Calculated properties

We ran PET-OMat-S (machine-learned potential) on Cd4ZnSe5 (R3m) and found that its Voigt–Reuss–Hill shear modulus is 16.80 GPa, its VRH-averaged elastic modulus E is 44.88 GPa, its elastic stiffness coefficient c<sub>11</sub> is 70.52 GPa, its elastic stiffness coefficient c<sub>12</sub> is 33.21 GPa, its elastic stiffness coefficient c<sub>13</sub> is 30.27 GPa and its elastic stiffness coefficient c<sub>33</sub> is 81.50 GPa.
When orthorhombic Rb<sub>2</sub>K<sub>2</sub>Cd<sub>2</sub>SnSi (Amm2, No. 38) is calculated with PET-OMat-S (machine-learned potential), the Voigt–Reuss–Hill shear modulus is 6.65 GPa, the VRH-averaged elastic modulus E is 17.03 GPa, the maximum phonon frequency at Γ (simulation cell) is 275.9 1/cm, the ΔE<sub>mix</sub> vs. Amm2 RbKCdSn and Amm2 RbKCdSi is 0.302 meV/atom, the Hill-averaged Poisson ratio is 0.280 and the speed of sound (longitudinal, polycrystalline) is 2.559 km s⁻¹.
When monoclinic Pd-Au-In compound Pd<sub>4</sub>Au<sub>3</sub>In<sub>2</sub> (C2/m, No. 12) is calculated with MACE-MPA-0 (machine-learned potential), the Voigt–Reuss–Hill shear modulus is 31.25 GPa, the VRH-averaged elastic modulus E is 86.44 GPa, the Hill-averaged Poisson ratio is 0.383, the speed of sound (longitudinal, polycrystalline) is 3.522 km s⁻¹, the transverse elastic wave velocity in the polycrystal is 1.534 km s⁻¹ and the Debye temperature from elastic constants is 199.4 K.
We ran MACE-MPA-0 (machine-learned potential) on monoclinic In<sub>2</sub>Ti<sub>2</sub>O<sub>7</sub> (indium titanium oxide) (C2/m, No. 12) and found that its Voigt–Reuss–Hill shear modulus is 40.62 GPa, its VRH-averaged elastic modulus E is 109.6 GPa, its Hill-averaged Poisson ratio is 0.349, its speed of sound (longitudinal, polycrystalline) is 6.143 km s⁻¹, its transverse elastic wave velocity in the polycrystal is 2.956 km s⁻¹ and its Debye temperature from elastic constants is 408.5 K.
When orthorhombic Ta-Mo-Co compound Ta<sub>6</sub>Mo<sub>5</sub>Co (Immm, No. 71) is calculated with PET-OMat-S (machine-learned potential), the Voigt–Reuss–Hill shear modulus is 75.71 GPa, the VRH-averaged elastic modulus E is 203.7 GPa, the Hill-averaged Poisson ratio is 0.345, the speed of sound (longitudinal, polycrystalline) is 4.843 km s⁻¹, the transverse elastic wave velocity in the polycrystal is 2.355 km s⁻¹ and the Debye temperature from elastic constants is 309.7 K.
When In2AlGa5Te4S4 (Cm) is calculated with PET-OMAD-S+D3(BJ) (machine-learned potential), the Voigt–Reuss–Hill shear modulus is 19.28 GPa, the VRH-averaged elastic modulus E is 49.28 GPa, the maximum phonon frequency at Γ (simulation cell) is 366.5 1/cm, the ΔE<sub>mix</sub> vs. P3m1 InGa<sub>3</sub>Te<sub>2</sub>S<sub>2</sub> and P3m1 InAl<sub>3</sub>Te<sub>2</sub>S<sub>2</sub> is -13.99 meV/atom and the Hill-averaged Poisson ratio is 0.278.
When orthorhombic Ti-Mn-In compound TiMn<sub>7</sub>In (Imm2, No. 44) is calculated with MACE-MPA-0 (machine-learned potential) (remark: doubtful: it relaxed to a cell whose proportions differ from the given one's by over 8%), the Voigt–Reuss–Hill shear modulus is 55.76 GPa, the VRH-averaged elastic modulus E is 146.1 GPa, the maximum phonon frequency at Γ (simulation cell) is 237.3 1/cm, the ΔE<sub>mix</sub> vs. I4/mmm Ti<sub>8</sub>In and I4/mmm Mn<sub>8</sub>In is -48.91 meV/atom, the Hill-averaged Poisson ratio is 0.310 and the speed of sound (longitudinal, polycrystalline) is 5.023 km s⁻¹.
We ran SevenNet-0 (machine-learned potential) on Ti3AlN (Cmcm) and found that its Voigt–Reuss–Hill shear modulus is 51.42 GPa, its VRH-averaged elastic modulus E is 136.2 GPa, its Hill-averaged Poisson ratio is 0.325, its speed of sound (longitudinal, polycrystalline) is 6.775 km s⁻¹, its transverse elastic wave velocity in the polycrystal is 3.450 km s⁻¹ and its Debye temperature from elastic constants is 475.4 K.
We ran SevenNet-l3i5 (machine-learned potential) on PdCo3SiGe3 (Cm) and found that its Voigt–Reuss–Hill shear modulus is 36.48 GPa, its VRH-averaged elastic modulus E is 101.1 GPa, its Hill-averaged Poisson ratio is 0.386, its speed of sound (longitudinal, polycrystalline) is 4.977 km s⁻¹, its transverse elastic wave velocity in the polycrystal is 2.149 km s⁻¹ and its Debye temperature from elastic constants is 300.6 K.
When CuCdHgAlS4 (I-4) is calculated with HSE06 (remark: doubtful: the differences between the cells may be largely numerical noise or rounding), the Voigt–Reuss–Hill shear modulus is 24.66 GPa, the VRH-averaged elastic modulus E is 64.14 GPa, the elastic stiffness coefficient c<sub>11</sub> is 96.92 GPa, the elastic stiffness coefficient c<sub>12</sub> is 65.87 GPa, the elastic stiffness coefficient c<sub>13</sub> is 42.00 GPa and the elastic stiffness coefficient c<sub>33</sub> is 47.66 GPa.
When hexagonal YFe<sub>6</sub>Si<sub>6</sub> (yttrium iron silicide) (P6/mmm, No. 191) is calculated with PET-OMat-S (machine-learned potential), the Voigt–Reuss–Hill shear modulus is 88.14 GPa, the VRH-averaged elastic modulus E is 224.8 GPa, the elastic stiffness coefficient c<sub>11</sub> is 266.5 GPa, the elastic stiffness coefficient c<sub>12</sub> is 136.3 GPa, the elastic stiffness coefficient c<sub>13</sub> is 79.33 GPa and the elastic stiffness coefficient c<sub>33</sub> is 380.0 GPa.
When orthorhombic Na<sub>2</sub>MnBr<sub>2</sub>Cl<sub>2</sub> (Pmm2, No. 25) is calculated with r²SCAN, the Voigt–Reuss–Hill shear modulus is 11.66 GPa, the VRH-averaged elastic modulus E is 28.94 GPa, the maximum atom-resolved spin moment is 4.597 Bohr magnetons, the Hill-averaged Poisson ratio is 0.241, the speed of sound (longitudinal, polycrystalline) is 3.387 km s⁻¹ and the transverse elastic wave velocity in the polycrystal is 1.978 km s⁻¹.
We ran MACE-MPA-0 (machine-learned potential) on trigonal Ga<sub>2</sub>SiGeO<sub>6</sub> (P31m, No. 157) and found that its Voigt–Reuss–Hill shear modulus is 57.80 GPa, its VRH-averaged elastic modulus E is 148.9 GPa, its maximum phonon frequency at Γ (simulation cell) is 801.7 1/cm, its ΔE<sub>mix</sub> vs. P-31m GaGeO<sub>3</sub> and P-31m GaSiO<sub>3</sub> is -14.23 meV/atom, its Hill-averaged Poisson ratio is 0.288 and its speed of sound (longitudinal, polycrystalline) is 6.605 km s⁻¹.
When triclinic MgLa<sub>2</sub>FeSeS<sub>5</sub> (P1, No. 1) is calculated with MACE-MPA-0 (machine-learned potential), the Voigt–Reuss–Hill shear modulus is 15.81 GPa, the VRH-averaged elastic modulus E is 43.54 GPa, the maximum phonon frequency at Γ (simulation cell) is 339.2 1/cm, the ΔE<sub>mix</sub> vs. R-3 MgLa<sub>2</sub>FeS<sub>6</sub> and R-3 MgLa<sub>2</sub>FeSe<sub>6</sub> is -7.924 meV/atom, the Hill-averaged Poisson ratio is 0.377 and the speed of sound (longitudinal, polycrystalline) is 4.151 km s⁻¹.
We ran PBEsol on orthorhombic Li<sub>2</sub>AgI<sub>3</sub> (lithium silver iodide) (Cmc2<sub>1</sub>, No. 36) and found that its Voigt–Reuss–Hill shear modulus is 4.97 GPa, its VRH-averaged elastic modulus E is 13.73 GPa, its maximum phonon frequency at Γ (simulation cell) is 304.1 1/cm, its ΔE<sub>mix</sub> vs. P63mc AgI and P63mc LiI is 1.240 meV/atom, its Hill-averaged Poisson ratio is 0.381 and its speed of sound (longitudinal, polycrystalline) is 2.450 km s⁻¹.
When tetragonal Au-Ag-Sn compound Au<sub>4</sub>Ag<sub>4</sub>Sn (I4/mmm, No. 139) is calculated with PET-OMat-S (machine-learned potential), the Voigt–Reuss–Hill shear modulus is 14.88 GPa, the VRH-averaged elastic modulus E is 42.45 GPa, the elastic stiffness coefficient c<sub>11</sub> is 112.2 GPa, the elastic stiffness coefficient c<sub>12</sub> is 80.90 GPa, the elastic stiffness coefficient c<sub>13</sub> is 94.06 GPa and the elastic stiffness coefficient c<sub>33</sub> is 106.7 GPa.